First-principles data

We ran PBEsol on Ta(Mo) in Chevrel-phase Mo3Te4 (1 in 12) and found that its substitution energy is 0.08 eV.
We ran LDA on In(Al) in Mg2Al2Se5 in P-3m1 (1 in 8) (remark: doubtful: it includes the strain energy of another functional's geometry) and found that its substitution energy is 0.86 eV.
We ran r²SCAN on Au(Ge) in niobium digermanide in P3212 (1 in 18) and found that its substitution energy is 0.76 eV.
We ran r2SCAN+D3(BJ) on N(S) (site 1 of 3) in ordered In0.625Ga0.375Se0.625S0.375 in P3m1 (1 in 9) and found that its substitution energy is 3.00 eV.
When B(C) (site 2 of 2) in Ti4C3O in Cmmm (1 in 12) is calculated with r²SCAN, the substitution energy is 0.99 eV.
When vanadium on the S site in sulfur(VI) oxide in P21/c (1 in 8) is calculated with rVV10, the substitution energy is -2.88 eV.
When Pt(Al) (site 1 of 2) in D022 vanadium trialuminide (1 in 27) is calculated with rSCAN (remark: doubtful: it includes the strain energy of another functional's geometry), the substitution energy is -0.05 eV.
When Ge substituting for Al in HfPdAgAl in F-43m (1 in 8) is calculated with r2SCAN+SOC (remark: doubtful: it includes the strain energy of another functional's geometry), the substitution energy is 0.80 eV.
We ran r2SCAN+rVV10 on Sn substituting for Bi in FeBi2HfO6 in P21/c (1 in 8) (remark: doubtful: it includes the strain energy of another functional's geometry) and found that its substitution energy is -0.47 eV.
When Mg(W) (12-fold site) in A15 wolfram (1 in 32) is calculated with MS0 (remark: doubtful: it includes the strain energy of another functional's geometry), the substitution energy is 1.87 eV.
When Sb(Te) (site 2 of 3) in Mg3Cd2ZnTe6 in P-4m2 (1 in 24) is calculated with r2SCAN+rVV10 (remark: doubtful: it includes the strain energy of another functional's geometry), the substitution energy is 2.08 eV.
When Au(Sn) in Ruddlesden-Popper dibarium stannate (1 in 5) is calculated with BLYP+D3(BJ) (remark: doubtful: it includes the strain energy of another functional's geometry), the substitution energy is 6.03 eV.
We ran r2SCAN+D3(BJ) on In substituting for Sn (site 5 of 5) in Sn5Ge11 in Pm (1 in 10) and found that its substitution energy is 0.08 eV.
We ran PBEsol on S(Te) (site 1 of 3) in a sheet of Ta2Te3 (1 in 18) and found that its substitution energy is -1.06 eV.
When W(Ge) in quartz-type germanium(IV) oxide (1 in 9) is calculated with LDA (remark: doubtful: it includes the strain energy of another functional's geometry), the substitution energy is 1.53 eV.
We ran r2SCAN+SOC on Ta(Mo) (next to 3 Mo, 1 Ti and 12 V) in TiV8Mo3 in P3m1 (1 in 9) and found that its substitution energy is -0.50 eV.